{"formula": "calcium strontium zirconium oxide Ca2SrZr2O7", "sg": "I4/mmm", "xc": "PBEsol", "lowest Γ-point phonon frequency excluding acoustic modes (imaginary reported as negative) [1/cm]": -126.1, "⟨ε∞⟩": 4.412, "orientationally averaged refractive index in the long-wavelength limit": 2.101, "optical anisotropy Δn (ne − no)": 0.037}
{"formula": "Y2NiAg", "sg": "Amm2", "xc": "PBEsol", "density of states within about 0.2 eV of the Fermi energy [states/eV per atom]": 0.669, "avg. Fermi velocity vF [10⁵ m/s]": 3.901}
{"formula": "Rb-Li-Bi compound Rb2LiBi", "sg": "Cmcm", "case": "(001)-plane biaxial strain: -1%", "xc": "vdW-DF-C09", "remark": "without LO-TO splitting", "maximum zone-center phonon frequency (no LO-TO splitting) [1/cm]": 434}
{"formula": "V2CSn", "sg": "P63/mmc", "case": "on the lattice of V2CGe", "xc": "r²SCAN", "bulk resistivity at room temperature [uOhm cm]": 24.5}
{"formula": "Ga2Al4N5P", "sg": "P3m1", "case": "(11-20)-plane biaxial strain: +1.5%", "xc": "AM05", "density of states within about 0.4 eV of the Fermi energy [states/eV per atom]": 0.071}
{"formula": "ordered In0.5Ga0.5AlO3", "sg": "R-3", "case": "-1% [0001] uniaxial strain", "xc": "HISS", "computed energy band gap [eV]": 6.18}
{"formula": "gold copper fluoride AuCuF6", "sg": "R-3", "xc": "SG4", "remark": "without LO-TO splitting", "maximum zone-center phonon frequency (no LO-TO splitting) [1/cm]": 549}
{"formula": "ordered Sn0.2Ge0.8Se0.4Te0.6", "sg": "Cm", "xc": "HSE06", "remark": "doubtful", "computed energy band gap [eV]": 0.27}
{"formula": "cubic spinel CdIn2O4", "case": "+1% [001] uniaxial strain", "xc": "HSE06", "lowest Γ-point phonon frequency excluding acoustic modes (imaginary reported as negative) [1/cm]": 89.35}
{"formula": "GaB3As3Sb", "sg": "P3m1", "xc": "SCAN", "mean atomic volume [Å3/atom]": 16.9}
{"formula": "ordered HgS0.8Te0.2", "sg": "R3m", "xc": "Stillinger-Weber (force field)", "mean atomic volume [Å3/atom]": 26.6}
{"formula": "Ca2PtH4", "sg": "I4/mmm", "xc": "PBEsol", "remark": "doubtful: the gap is so narrow that the bands may be inverted", "directionally averaged hole effective mass (harmonic mean) [m_0]": 0.349}
{"formula": "potassium gallium selenide KGaSe2", "sg": "C2/c", "xc": "TASK", "computed smallest direct gap [eV]": 3.795}
{"formula": "CuIn2PSe2", "sg": "I-4m2", "xc": "PET-OMat-S (machine-learned potential)", "lowest Γ-point phonon frequency excluding acoustic modes (imaginary reported as negative) [1/cm]": 49.81, "κl,avg (300 K) [W m-1 K-1]": 8.617, "lattice thermal conductivity κ⊥ (normal to c) at 300 K [W m-1 K-1]": 9.442, "isotopically pure lattice thermal conductivity κ_pure at 300 K, averaged over x, y and z [W m-1 K-1]": 8.669}
{"formula": "Hf-Nb-In compound HfNbIn", "sg": "I4mm", "xc": "PBEsol", "mean atomic volume [Å3/atom]": 19.9}
{"formula": "hafnium magnesium nitride Hf2MgN", "sg": "Cmcm", "case": "with the lattice vectors of Hf2ZnN", "xc": "optB86b-vdW", "density of states within about 0.2 eV of the Fermi energy [states/eV per atom]": 0.400}
{"formula": "BeHgCd2S4", "sg": "R3m", "xc": "LDA", "computed energy band gap [eV]": 0.69}
{"formula": "TiHfCN", "sg": "Pmm2", "case": "with the lattice vectors of TiNbCN", "xc": "TM", "density of states within about 0.2 eV of the Fermi energy [states/eV per atom]": 0.662, "avg. Fermi velocity vF [10⁵ m/s]": 2.701}
{"formula": "ordered In0.5Ga0.5S0.75Se0.25", "sg": "Cm", "xc": "PBEsol", "remark": "doubtful: it includes the strain energy of another functional's geometry", "ΔHf [eV per atom]": -0.57}
{"formula": "HfSSe", "sg": "P21/m", "xc": "rVV10", "lowest Γ-point phonon frequency excluding acoustic modes (imaginary reported as negative) [1/cm]": 53.35}
{"formula": "Ba2CoSn", "sg": "R3m", "xc": "PET-OMat-S (machine-learned potential)", "ΔHf [eV per atom]": -0.13}
{"formula": "Fe-Pd-Pt compound FePdPt2", "sg": "P4/mmm", "case": "+0.75% [110] uniaxial strain", "xc": "N12", "mean atomic volume [Å3/atom]": 14.3}
{"formula": "corundum V2O3", "sg": "R-3c", "xc": "optB88-vdW", "magnetization M [μB per atom]": 0.44}
{"formula": "Li4Sr3SnGeN6", "sg": "Cm", "xc": "HSE06", "average nearest-neighbor distance around Ge (CN = 4) [Å]": 1.908, "average nearest-neighbor distance around Sn (CN = 4) [Å]": 2.078}
{"formula": "palladium silicide Pd3Si", "sg": "Pm-3m", "case": "with the lattice vectors of Ni3Si", "xc": "PBEsol", "remark": "without LO-TO splitting", "maximum zone-center phonon frequency (no LO-TO splitting) [1/cm]": 450}
{"formula": "PtNi4Al5", "sg": "P4/mmm", "xc": "LDA", "mean atomic volume [Å3/atom]": 12.0}
{"formula": "ordered Zn0.75Cd0.25S", "sg": "Amm2", "xc": "r²SCAN", "remark": "without LO-TO splitting", "maximum zone-center phonon frequency (no LO-TO splitting) [1/cm]": 350}
{"formula": "sodium iridium telluride NaIrTe2", "sg": "P63/mmc", "xc": "vdW-DF3-opt2", "remark": "without LO-TO splitting", "maximum zone-center phonon frequency (no LO-TO splitting) [1/cm]": 179}
{"formula": "magnesium niobium oxide Mg5NbO6", "sg": "C2/m", "xc": "r²SCAN", "remark": "doubtful: a missing or small moment may come from starting with too little spin, or none", "ΔHf [eV per atom]": -2.49}
{"formula": "infinite-layer SrCuO2", "case": "+1.5% [100] uniaxial strain", "xc": "r²SCAN", "density of states within about 0.2 eV of the Fermi energy [states/eV per atom]": 0.176, "avg. Fermi velocity vF [10⁵ m/s]": 6.865, "E_strain [meV/atom]": 1.838, "uniaxial normal stress (compression negative) [GPa]": 2.925}
{"formula": "barium hafnium tantalum oxide Ba2HfTaO6", "sg": "Fm-3m", "xc": "PET-OMAD-S (machine-learned potential)", "polycrystalline P-wave velocity [km/s]": 5.977, "polycrystalline shear wave velocity [km/s]": 3.358, "θD from elastic constants [K]": 462.6}
{"formula": "ruthenium hafnium silicide Ru2HfSi", "sg": "P4/mmm", "xc": "PET-OMAD-S (machine-learned potential)", "bulk elastic modulus [GPa]": 235}